First-principles data

r2SCAN predicts that ordered Ba0.5Sr1.5Au (C2/m) has a B0 of 20 GPa.
r2SCAN gives LuMn2 (Cmcm) a B0 of 59 GPa.
r2SCAN gives GdCr2Si2 (I4/mmm) a B0 of 98 GPa.
r2SCAN gives Ta6VMo5 (Immm) a B0 of 227 GPa.